| Compound | Symmetry | System | Theory | Remark | Result |
|---|---|---|---|---|---|
| CoSi2 (cobalt disilicide) | Fm-3m, No. 225 | fluorite structure, equibiaxial tensile strain in the (110) plane, relaxed along the plane normal | DFT-r2SCAN | - | biaxial modulus in the linear elastic regime 338 GPa |
| H at the Σ5 (001) twist grain boundary in bcc Mo | - | one solute atom per 0.99 nm² | DFT-r2SCAN | not checked against measurements | ΔE_seg,FS of an interstitial solute from bulk Mo, no solute repositioning after cleavage (negative if bound) -1.42 eV |
| two-atom system of uncharged Be and Ca in free space | - | unrestricted formalism, lowest electronic state obtained | scalar-relativistic r2SCAN | spin-contaminated, so the true ground state's may differ | difference between the numbers of majority- and minority-spin electrons at 1.5 Å 2; difference between the numbers of majority- and minority-spin electrons at 2.8 Å 0.00 |
| antiparallel bilayer SnSe2 with AbC AcB stacking | - | at 1 GPa vertical pressure, sites listed from the bottom up, capitals for anions | rev-vdW-DF2 | not checked against measurements | VBM energy with the top-side vacuum level set to zero -6.064 eV; CB edge position vs. top vacuum level -5.525 eV |
| gaseous InMe2(Me-amd)⁻ | - | doublet, rearranged, anion of: (N,N'-dimethylacetamidinato)dimethylindium | ωB97X-D3(BJ) | the ion is at best metastable | charge on the In atom from Hirshfeld population analysis (HPA) 0.23 e; unpaired spin population on indium from Hirshfeld analysis 0.70 |
| Mg replacing Cu at the (211) twin in θ CuAl2 | - | one impurity atom per 0.74 nm² | DFT-PBEsol | not checked against measurements; a lower, rearranged form isn't counted | energy of the solute at its most stable segregation site minus that on a substitutional site in bulk CuAl2 -0.66 eV |
| quartz (silicon(IV) oxide) | P3221, No. 154 | Pt incorporated on the Si sublattice, global-minimum configuration found for each charge state | HSEsol | the supercell may bias an open shell's anisotropy; not checked against measurements | lowest principal elastic dipole moment at charge 0 (positive sign: defect expands the lattice) -0.8 eV; intermediate eigenvalue of the elastic dipole tensor in charge state 0 (positive for lattice expansion) 4.2 eV; maximum eigenvalue of the elastic dipole tensor Pij for q = 0 (positive = expansive) 13.8 eV |
| non-crystalline In–Ga–Zn oxide with [In]:[Ga]:[Zn] = 4:2:3 | - | O atom (bonded to 3 In at 2.07 to 2.17 Å), no defects, quench #5 | LAK on r2SCAN geometries | such values missed their lab check; a learned potential made the glass | NQCC C_Q for ¹⁷O 4.16 MHz |